Within transition-state theory on rev-vdW-DF2//r2SCAN+rVV10, the reaction SiH2Cl* → SiHCl* + H* (decomposition of an adsorbed fragment; the group's H moves to a surface Si atom that is two bonds from its site, and its Si atom bonds to a surface Ge atom that is two bonds from its site) at the two atoms of one dimer (Si-SiH2Cl and Si-Cl) on otherwise clean Si$_{0.5}$Ge$_{0.5}$(001)(2×1) of an unrelaxed epilayer lattice-locked to silicon, −2.0% biaxial strain (slab model with a 2.36 nm² lateral cell) (remark: r2SCAN+rVV10 missed its lab check on barriers; a state with two lone dangling bonds may have a lower, spin-polarized form; one random arrangement of the alloy; the saddle may be that of another motion) is found to have a log10 of the rate constant of crossing the barrier in s⁻¹ (400 °C) of 8.0, a log10 of the rate constant of crossing the barrier in s⁻¹ (600 °C) of 9.0, a log10 of the rate constant of crossing the barrier in s⁻¹ (800 °C) of 9.6 and a log10 of the rate constant of crossing the barrier in s⁻¹ (1000 °C) of 10.1.
Within transition-state theory on rev-vdW-DF2//r2SCAN+rVV10, the reaction O-HfI3* + H2S → O-HfI2(SH)* + HI (co-reactant's ligand exchange; following O-H* + HfI4 → O-HfI3* + HI; the grafted Hf is bonded to one O and one OH of the surface) on α-cristobalite SiO$_{2}$(101) terminated by 4.9 non-geminal single silanol groups per nm² (slab model with a 1.63 nm² lateral cell) (remark: r2SCAN+rVV10 missed its lab check on barriers; the products lie above the transition state) is found to have a log10 of the rate constant of crossing the barrier in s⁻¹ (from the adsorbed state, 300 °C) of 4.0 and a log10 of the rate constant of crossing the barrier in s⁻¹ (from the adsorbed state, 400 °C) of 5.1.
The reaction P(SiH3)3(g) → P(SiH3)2* + SiH3* (dissociative adsorption) at two neighbouring rebonded atoms at a step's foot (bare Si and bare Si) on otherwise H-covered Si(001)-2×1 with rebonded SB steps (4.73 nm² cell) was studied in transition-state theory on RPBE//r2SCAN+rVV10 (remark: r2SCAN+rVV10 missed its lab check on barriers), where its log10 of the rate constant of crossing the barrier in s⁻¹ (from the adsorbed state, 400 °C) equals 11.9, its log10 of the rate constant of crossing the barrier in s⁻¹ (from the adsorbed state, 600 °C) equals 12.0, its log10 of the rate constant of crossing the barrier in s⁻¹ (from the adsorbed state, 800 °C) equals 12.1 and its log10 of the rate constant of crossing the barrier in s⁻¹ (from the adsorbed state, 1000 °C) equals 12.2.
Within transition-state theory on HSE06-D3(BJ)//r2SCAN+rVV10, the reaction Ge-H* + BCl3 → Ge-BCl2* + HCl (ligand exchange on a hydrogen-ended surface) on Ge(100) (2×1) surface with two H per dimer, one on each dimer atom (slab model with a 1.28 nm² lateral cell) (remark: not checked against measurements) is found to have a log10 of the rate constant of crossing the barrier in s⁻¹ (from the adsorbed state, 300 °C) of 1.4 and a log10 of the rate constant of crossing the barrier in s⁻¹ (from the adsorbed state, 400 °C) of 3.2.
The reaction SiH3* + H* → SiH2* + H2(g) (elimination from an adsorbed fragment; the group's H leaves with the other site's H) at an atom of a step's edge and the lower terrace's nearest (Si-SiH3 and C-H) on H-precovered 4H-SiC(000$\bar{1}$) surface with bilayer steps, bare only where the reaction needs open sites (slab model with a 2.62 nm² lateral cell) was studied in transition-state theory on HSE06-D3(BJ)//r2SCAN+rVV10 (remark: not checked against measurements), where its log10 of the rate constant of crossing the barrier in s⁻¹ (1100 °C) equals 1.6, its log10 of the rate constant of crossing the barrier in s⁻¹ (1350 °C) equals 3.3 and its log10 of the rate constant of crossing the barrier in s⁻¹ (1600 °C) equals 4.6.
Within transition-state theory on ωB97M-V//r2SCAN+rVV10, the reaction O-H* + W(NtBu)2(NMe2)2 → O-W(NtBu)2(NMe2)* + HNMe2 (first ligand exchange) on α-phase Al$_{2}$O$_{3}$(0001) surface after hydroxylation, with an areal density of bridging OH of 15.3 nm⁻² (slab model with a 1.37 nm² lateral cell) (remark: r2SCAN+rVV10 missed its lab check on barriers; a lower path may exist) is found to have a log10 of the rate constant of crossing the barrier in s⁻¹ (from the adsorbed state, 100 °C) of 0.4, a log10 of the rate constant of crossing the barrier in s⁻¹ (from the adsorbed state, 200 °C) of 2.7, a log10 of the rate constant of crossing the barrier in s⁻¹ (from the adsorbed state, 300 °C) of 4.2 and a log10 of the rate constant of crossing the barrier in s⁻¹ (from the adsorbed state, 400 °C) of 5.2.
The reaction ZnEt2 → ZnEt* + Et* (dissociative adsorption) on unpassivated TiN(100) surface (slab model with a 1.16 nm² lateral cell) was studied in transition-state theory on r2SCAN+rVV10 (remark: this method missed its lab check on barriers), where its log10 of the rate constant of crossing the barrier in s⁻¹ (from the adsorbed state, 100 °C) equals 4.3, its log10 of the rate constant of crossing the barrier in s⁻¹ (from the adsorbed state, 200 °C) equals 6.1, its log10 of the rate constant of crossing the barrier in s⁻¹ (from the adsorbed state, 300 °C) equals 7.3 and its log10 of the rate constant of crossing the barrier in s⁻¹ (from the adsorbed state, 400 °C) equals 8.1.